[r2SCAN meta-GGA] a-InGaZnO4 obtained at a quenching rate of 3 K ps⁻¹, O atom (bonded to 1 In, 1 Ga and 2 Zn; 3.92 Å from the defect) at interstitial H (charge +1; as a hydroxyl; nearest metals Ga at 2.5 Å, Zn at 2.7 Å, Zn at 2.7 Å, In at 2.8 Å and Zn at 2.8 Å) (remark: not checked against measurements; a learned potential made the glass; without the cell's charged background, about 0.2 eV higher per unit of positive charge; with the core hole its sign may differ): initial-state O 1s binding energy relative to the average for oxygen in the defect-free film = -0.03 eV, initial-state chemical shift of the O 1s XPS binding energy from the same atom's defect-free value = 0.10 eV